Relaxed structures from a DFT study of interstitial O near the interface of amorphous HfO2 on amorphous InGa3Zn2O8

They can include metastable forms and reference structures, such as a clean host or a free molecule. Learned potentials proposed many of the starting structures, and made any amorphous part.

A periodic cell (Ga30Hf40In10O161Zn20), relaxed in r2SCAN:
261
Lattice="11 0 0 0 11 0 0 0 25.96" pbc="T T T"
O 6.244 8.475 0.016
Ga 0.899 4.837 0.188
O 0.632 1.319 0.397
Ga 1.818 9.35 0.541
O 4.519 5.739 0.739
O 4.182 10.973 0.683
O 0.596 7.99 0.775
O 3.445 8.433 0.922
Zn 4.757 1.863 0.969
O 10.275 5.82 0.955
In 9.747 2.438 1.095
O 7.693 9.988 1.353
Zn 7.282 0.878 1.737
O 1.84 5.48 1.692
O 7.178 5.876 1.709
Zn 7.074 7.981 1.773
In 9.787 9.827 1.833
O 1.028 10.335 1.939
Ga 1.405 1.279 2.138
O 6.216 2.604 2.133
Zn 5.703 4.567 2.062
Ga 4.481 9.755 2.094
O 3.157 2.018 2.191
Ga 0.509 6.755 2.26
O 9.038 7.79 2.318
O 0.586 3.019 2.4
O 9.336 0.872 2.478
O 8.879 3.719 2.541
Ga 8.897 5.604 2.521
In 3.463 6.757 2.466
Zn 2.637 3.826 2.712
O 5.23 8.068 2.861
O 5.75 0.046 2.982
O 1.693 7.835 3.169
O 4.247 4.892 3.38
O 3.335 10.141 3.495
Zn 7.546 2.87 3.625
O 10.586 5.79 3.562
Zn 4.046 0.991 3.708
Ga 1.495 9.643 3.737
Ga 0.173 4.068 3.896
O 10.297 9.642 3.992
O 1.17 0.743 4.066
O 8.168 6.048 4.278
In 10.081 0.8 4.509
In 9.059 7.944 4.482
Ga 6.738 10.642 4.462
O 1.904 4.265 4.577
Ga 5.447 7.872 4.712
O 7.099 8.878 4.688
O 8.013 0.966 4.934
O 3.472 6.894 4.876
O 10.234 2.967 5.035
O 6.6 3.553 5.1
Ga 3.476 5.044 5.168
O 3.683 1.96 5.27
Ga 7.215 5.185 5.546
O 1.615 9.314 5.601
O 5.892 6.427 5.721
O 5.866 0.228 5.976
In 1.903 1.232 6.019
Ga 2.755 8.019 6.125
Zn 5.062 2.888 6.173
O 4.572 8.682 6.345
O 9.732 7.894 6.451
O 10.814 0.325 6.555
Zn 0.004 9.315 6.681
Ga 7.45 1.094 6.764
Ga 10.444 3.394 6.806
O 4.082 4.52 6.845
Ga 4.739 10.37 7.116
O 1.058 2.648 7.313
O 10.536 5.143 7.294
O 7.94 5.184 7.269
O 3.032 0.012 7.399
Zn 5.656 7.226 7.416
O 6.313 2.313 7.572
O 9.091 2.308 7.571
Ga 9.12 6.61 7.618
O 2.038 7.425 7.711
O 8.316 10.747 7.782
Ga 9.93 0.625 8.212
O 7.404 7.64 8.233
Zn 0.93 5.878 8.275
O 5.779 10.397 8.616
In 7.694 3.598 8.67
O 0.387 9.822 8.658
Ga 4.21 4.658 8.778
O 4.549 6.648 8.887
Ga 7.447 9.414 8.857
Ga 2.194 10.332 8.901
Zn 1.77 2.653 9.021
O 3.771 2.861 9.147
Zn 5.466 1.527 9.178
O 10.203 6.902 9.207
Ga 2.854 7.386 9.448
O 6.016 4.615 9.585
O 2.369 5.462 9.595
O 3.465 9.173 9.567
O 1.948 0.772 9.974
O 9.917 1.006 10.044
Ga 10.718 8.693 10.014
O 7.182 2.037 10.08
O 8.945 9.331 10.13
In 6.334 6.637 10.185
O 8.868 4.159 10.437
O 6.429 8.829 10.488
O 1.341 7.844 10.597
Ga 9.561 5.869 10.675
Ga 4.867 9.886 10.671
O 4.841 0.708 10.785
O 1.139 3.141 10.763
Ga 8.31 0.923 11.012
Zn 0.496 0.45 11.156
In 3.314 2.001 11.207
O 8.155 6.857 11.189
Ga 1.849 4.812 11.406
Zn 7.218 3.468 11.537
O 3.544 4.032 11.682
O 10.983 5.325 11.682
Ga 7.957 8.8 11.693
O 5.081 6.692 11.857
O 0.084 9.61 11.857
In 10.272 3.141 12.013
O 7.7 10.675 12.215
O 4.508 9.37 12.384
O 8.347 2.102 12.496
Ga 4.735 5.072 12.518
Ga 1.138 8.049 12.492
O 10.978 1.293 12.833
O 2.111 6.331 12.814
O 2.81 0.949 12.928
O 6.234 4.124 12.963
Zn 5.689 8.062 13.185
O 1.288 3.724 13.34
O 10.586 7.414 13.396
O 7.593 8.242 13.387
Zn 10.36 10.405 13.47
Zn 3.455 10.227 13.629
O 9.708 4.203 13.795
Hf 0.251 5.527 13.863
Hf 7.412 0.813 14.081
Hf 1.565 1.947 14.109
O 2.105 8.625 14.058
O 4.294 5.251 14.362
Zn 8.92 7.451 14.539
O 5.722 2.025 14.697
Hf 3.177 6.934 14.708
O 8.91 10.676 14.742
Hf 5.727 4.018 15.033
O 4.919 7.949 14.964
O 0.511 10.779 15.056
O 6.112 10.618 15.246
O 8.471 2.141 15.333
O 1.661 5.679 15.359
O 3.035 2.453 15.507
O 3.278 10.59 15.519
O 7.319 5.072 15.562
O 10.073 5.961 15.603
O 0.414 2.173 15.779
Hf 9.12 4.101 15.789
Hf 9.935 0.848 16.11
Hf 4.6 0.983 16.11
O 7.95 7.864 16.17
Hf 1.568 9.468 16.159
Hf 6.169 8.871 16.405
O 2.697 7.68 16.603
O 10.987 8.115 16.709
O 5.403 3.956 17.014
O 10.957 4.125 17.043
Hf 0.687 6.213 17.071
Hf 1.829 2.987 17.166
O 10.138 10.395 17.519
O 5.955 1.239 17.587
O 5.471 7.219 17.555
O 8.432 4.293 17.693
Hf 9.14 8.503 17.743
Hf 6.841 5.656 17.779
O 9.514 1.844 17.891
O 3.493 1.876 17.904
O 7.511 9.731 17.858
O 4.936 9.76 17.86
O 2.168 10.092 17.904
O 2.181 4.832 18.018
Hf 3.685 8.122 18.442
O 1.029 1.783 18.588
O 8.227 6.865 18.687
Hf 5.291 2.856 18.79
Hf 10.046 3.663 18.884
O 10.746 5.776 18.895
O 1.654 7.532 18.992
Hf 6.422 10.944 19.174
Hf 10.107 0.445 19.255
Hf 2.697 0.492 19.339
O 6.027 4.815 19.378
O 10.121 8.436 19.56
O 3.835 6.491 19.696
O 6.936 2.093 19.781
Hf 1.781 5.639 19.921
O 4.65 0.936 19.992
O 3.293 9.436 20.104
O 8.386 10.812 20.123
O 8.812 4.524 20.215
O 0.794 10.789 20.185
O 0.717 3.916 20.318
O 4.199 3.427 20.427
Hf 9.459 6.497 20.425
O 9.83 2.106 20.499
Hf 0.972 8.774 20.533
O 6.129 9.667 20.748
Hf 4.748 5.301 21.144
O 2.381 1.602 21.153
Hf 7.72 3.151 21.292
O 0.411 6.787 21.271
O 8.041 7.656 21.364
Hf 0.575 2.315 21.54
O 2.666 5.56 21.742
Hf 8.117 9.63 21.757
O 6.655 4.783 21.941
Hf 4.456 9.015 21.883
O 10.288 9.481 21.925
Hf 4.249 1.986 21.994
O 5.363 7.117 22.052
O 2.318 8.41 22.133
O 9.165 5.615 22.41
O 6.277 2.089 22.508
O 4.316 10.932 22.537
O 4.273 3.941 22.897
Hf 7.278 6.465 22.901
O 8.733 2.789 23.01
O 0.507 3.474 23.144
Hf 1.652 6.75 23.07
O 0.426 0.931 23.223
O 6.576 9.411 23.214
O 8.696 10.729 23.507
Hf 10.668 10.145 23.748
O 7.545 8.434 23.752
Hf 9.672 4.379 23.928
O 0.304 8.178 23.944
O 3.178 1.684 24.006
O 4.163 8.881 24.05
Hf 7.094 2.207 24.436
O 3.125 6.329 24.399
O 0.347 5.78 24.529
O 5.84 5.945 24.479
Hf 3.914 10.838 24.566
Hf 1.281 2.144 24.67
O 8.566 6.386 24.681
O 6.012 0.419 24.847
Hf 4.139 4.472 24.774
O 1.878 10.306 24.944
O 8.066 3.871 25.15
Hf 7.503 10.061 25.205
O 5.431 3.044 25.436
Hf 4.643 7.443 25.369
Hf 10.197 7.352 25.399
O 10.707 3.479 25.539
O 2.35 3.789 25.481
O 9.62 9.404 25.557
Zn 7.216 5.445 25.829
O 8.236 1.215 25.866

A periodic cell (Ga30Hf40In10O161Zn20), relaxed in r2SCAN:
261
Lattice="11 0 0 0 11 0 0 0 25.96" pbc="T T T"
Ga 0.9 4.87 0.185
O 0.616 1.305 0.361
Ga 1.812 9.293 0.527
O 4.535 5.721 0.727
O 0.627 7.903 0.685
O 4.301 10.976 0.66
O 3.496 8.44 0.891
Zn 4.767 1.882 0.968
In 9.674 2.46 1.042
O 10.265 5.818 0.967
O 7.656 9.931 1.405
O 1.839 5.475 1.701
O 7.184 5.831 1.714
Zn 7.255 0.844 1.766
Zn 7.091 7.919 1.792
In 9.778 9.856 1.859
O 1.03 10.312 1.914
Ga 1.38 1.274 2.103
O 6.215 2.61 2.139
Zn 5.705 4.566 2.126
Ga 4.499 9.761 2.091
O 3.147 2.002 2.161
Ga 0.489 6.756 2.243
O 9.08 7.779 2.312
O 0.578 3.008 2.38
In 3.458 6.755 2.442
O 9.319 0.896 2.468
Ga 8.908 5.589 2.523
O 8.899 3.707 2.571
Zn 2.62 3.811 2.701
O 5.232 8.058 2.855
O 5.75 0.053 3.007
O 1.687 7.855 3.114
O 4.224 4.891 3.38
O 3.34 10.143 3.477
Zn 7.558 2.849 3.637
O 10.594 5.786 3.571
Zn 4.036 0.999 3.694
Ga 1.503 9.652 3.719
Ga 0.16 4.053 3.874
O 1.169 0.735 4.045
O 10.28 9.659 3.997
O 8.163 6.056 4.273
In 10.079 0.814 4.503
In 9.066 7.943 4.478
Ga 6.741 10.636 4.48
O 1.892 4.235 4.575
Ga 5.443 7.871 4.707
O 7.1 8.871 4.692
O 8.009 0.975 4.935
O 3.448 6.893 4.866
O 10.234 2.963 5.037
O 6.589 3.563 5.087
Ga 3.448 5.043 5.163
O 3.685 1.955 5.266
Ga 7.211 5.191 5.54
O 1.608 9.307 5.581
O 5.878 6.424 5.716
O 5.871 0.228 5.989
In 1.898 1.24 6.007
Ga 2.751 8.02 6.122
Zn 5.057 2.898 6.167
O 4.567 8.685 6.336
O 9.737 7.896 6.447
O 10.815 0.331 6.549
Zn 0.004 9.323 6.672
Ga 7.451 1.104 6.77
Ga 10.446 3.399 6.805
O 4.066 4.523 6.84
Ga 4.734 10.371 7.117
O 1.057 2.649 7.312
O 10.533 5.145 7.301
O 7.937 5.19 7.262
O 3.024 0.009 7.388
Zn 5.657 7.23 7.412
O 6.31 2.325 7.569
O 9.089 2.313 7.569
Ga 9.119 6.616 7.615
O 2.034 7.435 7.711
O 8.316 10.753 7.782
Ga 9.932 0.628 8.209
O 7.405 7.647 8.227
Zn 0.928 5.886 8.279
O 5.775 10.4 8.619
In 7.693 3.607 8.669
O 0.383 9.831 8.654
Ga 4.206 4.667 8.774
O 4.547 6.657 8.883
Ga 7.447 9.419 8.855
Ga 2.191 10.34 8.897
Zn 1.77 2.661 9.019
O 3.77 2.869 9.147
Zn 5.463 1.539 9.176
O 10.203 6.91 9.205
Ga 2.853 7.394 9.447
O 6.013 4.624 9.581
O 2.369 5.47 9.597
O 3.462 9.182 9.569
O 1.949 0.78 9.97
O 9.914 1.013 10.041
Ga 10.718 8.7 10.012
O 7.18 2.047 10.079
O 8.945 9.338 10.129
In 6.328 6.644 10.188
O 8.868 4.166 10.436
O 6.429 8.835 10.484
O 1.339 7.851 10.596
Ga 9.56 5.878 10.672
Ga 4.869 9.895 10.668
O 4.84 0.717 10.783
O 1.137 3.15 10.761
Ga 8.309 0.932 11.012
Zn 0.493 0.46 11.149
In 3.312 2.008 11.208
O 8.153 6.863 11.184
Ga 1.847 4.817 11.411
Zn 7.217 3.474 11.539
O 3.545 4.038 11.686
O 10.981 5.336 11.684
Ga 7.956 8.808 11.689
O 5.078 6.701 11.863
O 0.088 9.62 11.856
In 10.269 3.153 12.014
O 7.696 10.684 12.214
O 4.518 9.383 12.385
O 8.347 2.11 12.498
Ga 4.736 5.079 12.523
Ga 1.142 8.06 12.491
O 10.977 1.304 12.825
O 2.112 6.34 12.818
O 2.808 0.955 12.93
O 6.24 4.139 12.967
Zn 5.692 8.073 13.192
O 1.286 3.738 13.333
O 10.592 7.428 13.4
O 7.596 8.248 13.382
Zn 10.371 10.417 13.47
Zn 3.465 10.238 13.632
O 9.707 4.213 13.801
Hf 0.248 5.54 13.867
Hf 7.415 0.813 14.086
Hf 1.558 1.958 14.103
O 2.111 8.638 14.057
O 4.299 5.257 14.37
Zn 8.925 7.47 14.539
O 5.728 2.035 14.693
Hf 3.179 6.939 14.706
O 8.924 10.687 14.738
Hf 5.74 4.03 15.036
O 4.917 7.961 14.97
O 0.529 10.806 15.057
O 8.467 2.147 15.336
O 6.125 10.626 15.273
O 1.658 5.689 15.364
O 3.028 2.462 15.497
O 3.309 10.593 15.527
O 7.325 5.082 15.581
O 10.069 5.974 15.607
O 0.397 2.205 15.764
Hf 9.13 4.106 15.797
Hf 9.937 0.861 16.113
Hf 4.6 1.011 16.105
O 7.952 7.908 16.157
Hf 1.573 9.477 16.15
Hf 6.164 8.872 16.43
O 2.699 7.684 16.601
O 10.993 8.132 16.708
O 5.41 3.932 17.019
O 10.953 4.14 17.049
Hf 0.684 6.228 17.081
Hf 1.825 3.013 17.152
O 5.469 7.181 17.542
O 10.113 10.402 17.515
O 5.933 1.198 17.615
O 8.432 4.277 17.704
Hf 9.135 8.507 17.749
Hf 6.845 5.633 17.801
O 9.512 1.846 17.895
O 3.487 1.894 17.893
O 4.945 9.699 17.948
O 7.49 9.708 17.909
O 2.16 10.125 17.883
O 2.179 4.846 18.017
Hf 3.681 8.079 18.434
O 1.029 1.815 18.57
O 8.234 6.853 18.67
Hf 5.276 2.843 18.8
Hf 10.049 3.662 18.893
O 10.743 5.779 18.904
O 1.646 7.527 18.983
Hf 6.394 10.929 19.225
Hf 10.075 0.439 19.263
Hf 2.661 0.519 19.317
O 6.052 4.782 19.411
O 10.123 8.447 19.562
O 3.828 6.468 19.693
O 6.917 2.082 19.789
Hf 1.77 5.639 19.93
O 4.616 0.926 19.996
O 3.237 9.411 20.097
O 0.787 10.796 20.15
O 8.365 10.801 20.127
O 8.822 4.527 20.235
O 0.709 3.922 20.327
O 4.184 3.432 20.429
Hf 9.455 6.502 20.444
O 9.826 2.101 20.496
Hf 0.97 8.785 20.526
O 6.141 9.74 20.941
O 2.345 1.624 21.144
Hf 4.74 5.312 21.176
Hf 7.656 3.209 21.281
O 0.412 6.808 21.27
O 8.009 7.671 21.302
Hf 0.547 2.329 21.553
O 2.648 5.588 21.756
Hf 8.152 9.626 21.782
Hf 4.364 9.021 21.851
O 10.29 9.569 21.901
Hf 4.209 1.99 21.993
O 6.664 4.862 21.978
O 5.312 7.142 22.026
O 2.275 8.443 22.179
O 9.169 5.686 22.43
O 6.234 2.103 22.486
O 4.198 10.934 22.509
O 4.253 3.959 22.89
Hf 7.284 6.567 22.931
O 8.674 2.841 22.991
O 0.485 3.495 23.148
Hf 1.625 6.759 23.092
O 0.424 0.94 23.248
O 6.979 8.764 23.457
O 8.62 10.832 23.496
O 8.387 8.378 23.74
Hf 10.623 10.174 23.755
O 0.208 8.188 23.918
O 3.184 1.696 24.029
Hf 9.632 4.388 23.965
O 4.342 8.894 24.004
Hf 7.12 2.083 24.387
O 3.149 6.36 24.389
O 0.329 5.809 24.54
O 5.864 5.902 24.479
Hf 3.926 10.828 24.552
O 6.064 0.252 24.679
Hf 1.284 2.181 24.672
Hf 4.161 4.457 24.776
O 8.575 6.118 24.768
O 1.941 10.238 24.935
O 8.134 3.644 25.3
Hf 7.57 10.002 25.257
O 5.449 2.968 25.37
Hf 4.701 7.424 25.352
Hf 10.114 7.361 25.383
O 10.732 3.495 25.541
O 2.36 3.821 25.477
O 9.703 9.501 25.648
O 8.177 1.08 25.898
Zn 7.189 5.237 25.857
O 6.401 8.33 25.926

A periodic cell (Ga30Hf40In10O161Zn20), relaxed in r2SCAN:
261
Lattice="11 0 0 0 11 0 0 0 25.96" pbc="T T T"
Ga 0.892 4.802 0.185
O 0.373 1.29 0.478
Ga 1.775 9.525 0.49
O 4.847 10.946 0.648
O 4.495 5.785 0.732
O 3.382 8.536 0.847
O 10.263 5.826 0.938
O 0.337 8.232 0.91
Zn 4.837 1.899 0.995
In 9.646 2.443 1.048
O 7.755 9.878 1.316
O 1.81 5.579 1.621
O 7.175 5.827 1.69
Zn 7.254 0.762 1.75
Zn 7.069 7.918 1.76
In 9.811 9.788 1.878
O 1.036 10.392 1.997
Ga 1.366 1.304 2.135
O 3.167 1.979 2.124
Zn 5.694 4.588 2.099
Ga 4.567 9.777 2.061
O 6.219 2.659 2.164
Ga 0.493 6.821 2.258
O 0.666 3.091 2.381
In 3.452 6.786 2.421
O 8.996 7.72 2.362
O 9.273 0.863 2.503
Ga 8.886 5.615 2.546
O 8.927 3.726 2.555
Zn 2.637 3.811 2.708
O 5.227 8.072 2.837
O 5.839 0.064 3.068
O 1.728 7.862 3.15
O 4.209 4.909 3.361
O 3.392 10.18 3.433
O 10.6 5.82 3.549
Zn 7.57 2.853 3.615
Zn 4.101 1.022 3.679
Ga 1.573 9.67 3.72
Ga 0.172 4.092 3.884
O 10.258 9.629 4.021
O 1.173 0.771 4.082
O 8.18 6.012 4.312
In 10.081 0.794 4.511
In 9.032 7.928 4.511
O 1.9 4.289 4.584
Ga 6.775 10.63 4.553
Ga 5.418 7.862 4.707
O 7.076 8.85 4.737
O 3.482 6.918 4.873
O 8.039 0.959 5.003
O 10.243 2.978 5.023
O 6.616 3.53 5.101
O 3.697 1.976 5.24
Ga 3.471 5.063 5.164
Ga 7.202 5.165 5.565
O 1.637 9.329 5.58
O 5.876 6.411 5.712
O 5.876 0.24 6.037
In 1.92 1.265 6.012
Ga 2.759 8.027 6.136
Zn 5.071 2.886 6.167
O 4.571 8.688 6.362
O 9.739 7.895 6.467
O 10.822 0.334 6.566
Zn 0.005 9.331 6.644
Ga 7.465 1.121 6.81
Ga 10.442 3.394 6.796
O 4.08 4.52 6.838
Ga 4.737 10.37 7.148
O 1.066 2.671 7.304
O 10.521 5.141 7.301
O 7.922 5.191 7.289
O 3.029 0.026 7.398
Zn 5.664 7.225 7.407
O 6.308 2.338 7.592
O 9.096 2.311 7.585
Ga 9.117 6.61 7.626
O 2.027 7.427 7.709
O 8.312 10.753 7.817
Ga 9.94 0.612 8.222
O 7.402 7.644 8.236
Zn 0.926 5.873 8.271
In 7.697 3.605 8.684
O 0.376 9.821 8.654
O 5.767 10.394 8.659
Ga 4.208 4.659 8.77
O 4.545 6.647 8.878
Ga 7.447 9.412 8.874
Ga 2.182 10.335 8.89
Zn 1.761 2.656 9.017
O 3.761 2.866 9.149
Zn 5.455 1.55 9.193
O 10.199 6.897 9.215
Ga 2.851 7.387 9.445
O 6.007 4.612 9.602
O 2.365 5.463 9.594
O 3.454 9.177 9.558
O 1.937 0.773 9.966
Ga 10.716 8.684 10.009
O 9.914 1.003 10.054
O 7.183 2.033 10.084
O 8.946 9.319 10.144
In 6.32 6.636 10.189
O 8.867 4.153 10.449
O 6.427 8.819 10.499
O 1.338 7.84 10.598
Ga 9.553 5.868 10.68
Ga 4.869 9.896 10.652
O 4.836 0.721 10.799
O 1.128 3.14 10.757
Ga 8.307 0.915 11.018
Zn 0.493 0.433 11.154
In 3.294 1.997 11.209
O 8.143 6.845 11.195
Ga 1.839 4.808 11.401
Zn 7.203 3.457 11.537
O 3.531 4.023 11.693
O 10.976 5.323 11.684
Ga 7.954 8.786 11.7
O 5.056 6.69 11.857
O 0.081 9.6 11.865
In 10.255 3.138 12.005
O 7.7 10.663 12.219
O 4.503 9.377 12.368
O 8.324 2.094 12.505
Ga 4.724 5.068 12.517
Ga 1.127 8.039 12.491
O 10.942 1.282 12.816
O 2.103 6.321 12.816
O 2.768 0.923 12.913
O 6.238 4.142 12.961
Zn 5.672 8.067 13.175
O 1.266 3.711 13.328
O 10.576 7.402 13.4
O 7.578 8.23 13.393
Zn 10.343 10.397 13.468
Zn 3.44 10.216 13.617
O 9.692 4.192 13.802
Hf 0.238 5.513 13.861
Hf 7.397 0.799 14.079
Hf 1.52 1.925 14.09
O 2.094 8.616 14.057
O 4.295 5.236 14.368
Zn 8.905 7.427 14.535
O 5.703 2.022 14.68
Hf 3.169 6.915 14.699
O 8.903 10.665 14.743
Hf 5.749 4.016 15.02
O 4.904 7.941 14.956
O 0.516 10.802 15.053
O 8.438 2.125 15.34
O 6.101 10.609 15.25
O 1.649 5.662 15.356
O 2.991 2.417 15.482
O 3.287 10.563 15.518
O 7.338 5.056 15.579
O 10.065 5.942 15.609
O 0.344 2.21 15.739
Hf 9.14 4.063 15.805
Hf 9.916 0.839 16.113
Hf 4.578 0.984 16.088
Hf 1.555 9.456 16.139
O 7.933 7.854 16.163
Hf 6.156 8.855 16.404
O 2.685 7.664 16.591
O 10.974 8.109 16.69
O 5.396 3.949 17.002
Hf 1.808 2.973 17.131
O 10.953 4.117 17.06
Hf 0.669 6.208 17.063
O 5.463 7.188 17.536
O 10.11 10.38 17.511
O 5.935 1.208 17.575
O 8.437 4.275 17.714
Hf 9.123 8.492 17.734
Hf 6.854 5.638 17.769
O 9.496 1.832 17.89
O 3.479 1.868 17.869
O 4.928 9.716 17.909
O 7.48 9.702 17.869
O 2.144 10.07 17.889
O 2.189 4.814 17.985
Hf 3.672 8.091 18.416
O 1.027 1.738 18.524
O 8.232 6.846 18.676
Hf 5.262 2.848 18.764
Hf 10.05 3.644 18.898
O 10.752 5.76 18.901
O 1.643 7.501 18.966
Hf 6.378 10.941 19.172
Hf 10.053 0.417 19.264
Hf 2.648 0.493 19.308
O 6.078 4.775 19.392
O 10.129 8.419 19.538
O 6.908 2.103 19.749
O 3.832 6.479 19.664
Hf 1.785 5.592 19.87
O 4.613 0.935 19.951
O 3.211 9.413 20.097
O 8.326 10.794 20.099
O 0.743 10.752 20.198
O 0.737 3.875 20.288
O 8.87 4.536 20.271
O 4.159 3.462 20.378
O 9.863 2.081 20.473
Hf 9.446 6.508 20.452
Hf 0.966 8.735 20.491
O 6.074 9.721 20.881
O 2.341 1.601 21.109
Hf 4.775 5.33 21.134
Hf 7.612 3.249 21.243
O 0.4 6.762 21.263
O 7.989 7.659 21.298
Hf 0.564 2.317 21.564
O 2.662 5.517 21.696
Hf 7.966 9.607 21.767
Hf 4.209 2.03 21.948
O 6.668 4.919 21.942
Hf 4.307 9.037 21.88
O 10.163 9.377 21.949
O 5.247 7.174 22.057
O 2.273 8.347 22.134
O 6.234 2.174 22.445
O 9.149 5.747 22.513
O 4.205 10.964 22.465
O 4.302 4.024 22.84
O 8.731 2.811 22.889
Hf 1.678 6.636 23.01
Hf 7.224 6.66 22.97
O 0.539 3.512 23.117
O 0.398 0.948 23.319
O 8.513 10.882 23.392
O 7.146 8.708 23.478
Hf 10.421 10.235 23.656
Hf 9.734 4.335 23.837
O 3.287 1.827 23.885
O 0.479 8.224 24.093
O 4.185 8.995 24.053
Hf 7.183 2.162 24.326
O 3.109 6.297 24.368
O 6.137 0.344 24.482
O 0.273 5.848 24.486
O 5.786 5.924 24.475
Hf 4.124 10.985 24.534
O 1.204 9.42 24.564
Hf 4.168 4.411 24.737
Hf 1.388 1.983 24.819
O 8.412 6.608 24.776
O 8.126 3.873 25.074
Hf 7.435 9.931 25.174
Hf 4.582 7.45 25.341
O 9.461 9.329 25.313
O 5.49 2.981 25.359
O 10.736 3.47 25.506
O 2.361 3.748 25.51
Hf 10.12 7.307 25.467
O 2.38 0.146 25.569
Zn 7.195 5.391 25.796
O 8.143 1.211 25.895
O 6.24 8.372 25.957
